Simulation summary

Calculations on ZrCl$_{4}$ + SiH$_{4}$ → Zr(SiH$_{3}$)Cl$_{3}$ + HCl (silylation, gas phase) with PBE0-D3(BJ)//ωB97X-D3(BJ) (remark: not checked against measurements; the saddle lies below the separated products) yield a Δ‡H at 298 K (singlet PES, referenced to separated reactants) of 175.2 kJ/mol.

With PBE0-D3(BJ), we obtain for the gas-phase reaction V(OiPr)4 → VH(OiPr)3 + Me2CO (remark: not checked against measurements; the saddle lies below the separated products) a single-step enthalpy barrier at 298 K of 188.0 kJ/mol and an activation entropy ΔS‡ at T = 298 K and p = 1 bar for a single step of 6 J/(mol K).

Calculations on the gas-phase proton-transfer reaction SiH$_{2}$Cl$_{2}$ + HN(CH$_{3}$)$_{2}$ → SiH$_{2}$ClN(CH$_{3}$)$_{2}$ + HCl with ωB97M-V//ωB97X-D3(BJ) (remark: this method missed its lab check on activation energies; the saddle lies below the separated products) yield a Δ‡H at 298 K (singlet PES, referenced to separated reactants) of 2.3 kJ/mol.

With r2SCAN-D4//ωB97X-D3(BJ), we obtain for the gas-phase protolysis Rh(CH2CHCHCH2)Cp + N2H4 → Rh(CH2CHCHCH2)(NH2NH) + CpH (remark: the same calculation in ωB97M-V missed its lab check on activation energies; the saddle lies below the separated products) a Δ‡H at 298 K (singlet PES, referenced to separated reactants) of 105.7 kJ/mol.

With ωB97M(2)//PBE0-D3(BJ), we obtain for the gas-phase reaction Sn(OEt)4 + HF → SnF(OEt)3 + EtOH (remark: not checked against measurements; the saddle lies below the separated products; the reactants first form a complex; the barrier from the reactants' complex may be much higher) an enthalpy of activation at 298 K (one step, relative to separated reactants) of -31.0 kJ/mol.

With PBE0-D3(BJ)//ωB97X-D3(BJ), we obtain for the gas-phase oxidative addition Rh(acac) + H2O → RhH(acac)(OH) (acac: acetylacetonate) (remark: the same calculation in ωB97M-V missed its lab check on activation energies; a ground state's spin is unsure) a Δ‡H at 298 K (singlet PES, referenced to separated reactants) of -6.8 kJ/mol.

With r2SCAN-D4//PBE0-D3(BJ), we obtain for the gas-phase reaction Y(OtBu)3 → Y(OH)(OtBu)2 + Me2C=CH2 (remark: not checked against measurements) a single-step enthalpy barrier at 298 K of 252.6 kJ/mol.

Calculations on the gas-phase silylation CoCp2 + SiH4 → Co(SiH3)Cp + CpH with PW6B95-D3(BJ)//ωB97X-D3(BJ) (remark: not checked against measurements; the saddle lies below the separated products; part of the path wasn't followed, so the barrier may be higher) yield a H(TS) − H(separated reactants) at 298 K on the doublet (S = 1/2) surface of 128.3 kJ/mol.

With PW6B95-D3(BJ)//ωB97X-D3(BJ), we obtain for the abstraction SiH(CH$_{3}$)$_{3}$(g) + H(g) → SiH(CH$_{2}$)(CH$_{3}$)$_{2}$(g) + H$_{2}$(g) (remark: the same calculation in ωB97M-V missed its lab check on activation energies) a H(TS) − H(separated reactants) at 298 K on the doublet (S = 1/2) surface of 28.4 kJ/mol.

Calculations on the gas-phase reaction P(NEtMe)3 → P(NHMe)(NEtMe)2 + C2H4 with ωB97M-V//PBE0-D3(BJ) (remark: not checked against measurements) yield a single-step enthalpy barrier at 298 K of 271.2 kJ/mol, an activation Gibbs energy ΔG‡ at 298 K and 1 bar for a single step of 274 kJ/mol, an activation Gibbs energy ΔG‡ at 500 K and 1 bar for a single step of 275 kJ/mol and an activation Gibbs energy ΔG‡ at 700 K and 1 bar for a single step of 276 kJ/mol.

Calculations on the gas-phase reaction HfCl4 + Si(NH2)3 → HfCl3 + SiCl(NH2)3 (second reactant: a molecular model of a K centre, which is a threefold Si with an unpaired electron; surface modeled: silicon nitride) with PBE0-D3(BJ)//ωB97X-D3(BJ) (remark: not checked against measurements; the saddle lies below the separated products; another of the model's groups binds in the highest saddle, which may lie too low; strong spin-orbit coupling is left out) yield a H(TS) − H(separated reactants) at 298 K on the doublet (S = 1/2) surface of -75.3 kJ/mol.

With ωB97M-V//ωB97X-D3(BJ) (ωB97X-V for some structures), we obtain for the gas-phase reaction MoOF4 + Si(OH)(OSiH3)3 → Mo(OSi(OSiH3)3)(OH)F4 (second reactant: a molecular model of a lone silanol; surface modeled: silica) (remark: not checked against measurements) a Δ‡H at 298 K (singlet PES, referenced to separated reactants) of 85.0 kJ/mol.

Calculations on the gas-phase reaction HfCp2Cl2 + Si(NH2)3 → HfCp2Cl + SiCl(NH2)3 (second reactant: a molecular model of a K centre, which is a threefold Si with an unpaired electron; surface modeled: silicon nitride) with PBE0-D3(BJ)//ωB97X-D3(BJ) (remark: not checked against measurements; a far lower saddle may exist; strong spin-orbit coupling is left out) yield a H(TS) − H(separated reactants) at 298 K on the doublet (S = 1/2) surface of 1.7 kJ/mol.

Calculations on the gas-phase reaction Al(CH3CH(CH2)CH3)2(CH3) → AlH(CH3CH(CH2)CH3)(CH3) + CH3C(CH2)CH3 with r2SCAN+rVV10//PBE0-D3(BJ) (remark: the same calculation in ωB97M-V missed its lab check on main-group barriers; the saddle lies below the separated products) yield a single-step activation enthalpy at 298 K of 84.9 kJ/mol.

With r2SCAN-D4//PBE0-D3(BJ), we obtain for the gas-phase reaction Bi(OtBu)3 + NH3 → Bi(NH2)(OtBu)2 + tBuOH (remark: not checked against measurements; the barrier from the reactants' complex may be much higher) an enthalpy of activation at 298 K (one step, relative to separated reactants) of 51.0 kJ/mol.

Calculations on the gas-phase reaction Ga(nBu)Cl2 → GaHCl2 + C4H8 (C4H8: 1-butene) with ωB97M-V//PBE0-D3(BJ) (remark: this method missed its lab check) yield a single-step enthalpy barrier at 298 K of 176.1 kJ/mol, an activation Gibbs energy ΔG‡ at 298 K and 1 bar for a single step of 178 kJ/mol, an activation Gibbs energy ΔG‡ at 500 K and 1 bar for a single step of 179 kJ/mol and an activation Gibbs energy ΔG‡ at 700 K and 1 bar for a single step of 180 kJ/mol.